First-principles data

Formula  Space group  Method  Elastic constant C44 [GPa]
GaAl$_2$N$_3$  I$\bar{4}$m2, No. 119  PET-OMAD-S (machine-learned potential)  154.8